Calculated properties

compound  case  theory  remark  result
Al atom occupying an Ti site in amorphous TiSi  mean over sites  PBEsol on r2SCAN geometries  not checked against measurements; a learned potential made the glass; sites were chosen for an easy hop of the host's atom  solute–vacancy binding energy for an adjacent Ti vacancy (positive = attraction) -0.26 eV
Zn on Ti's site in amorphous Ti42Si8N50  mean over sites  PBEsol on r2SCAN geometries  not checked against measurements; a learned potential made the glass; sites were chosen for an easy hop of the host's atom  solute–vacancy binding energy for an adjacent Ti vacancy (positive = attraction) 0.28 eV; Em (hop into adjacent Ti vacancy) 0.29 eV
Sb on Ti's site in amorphous Ti38B25N37  mean over sites  PBEsol on r2SCAN geometries  not checked against measurements; a learned potential made the glass; some hops differ from the host atom's; sites were chosen for an easy hop of the host's atom  solute–vacancy binding energy for an adjacent Ti vacancy (positive = attraction) 0.58 eV; excess activation energy of vacancy-mediated hopping over Ti's own (hop barrier difference less vacancy binding) -1.08 eV
Hf atom occupying an Ti site in amorphous TiSi  mean over sites  DFT (r2SCAN)  not checked against measurements; a learned potential made the glass; sites were chosen for an easy hop of the host's atom  solute–vacancy binding energy for an adjacent Ti vacancy (positive = attraction) 0.14 eV; Em (hop into adjacent Ti vacancy) 1.05 eV; excess activation energy of vacancy-mediated hopping over Ti's own (hop barrier difference less vacancy binding) -0.04 eV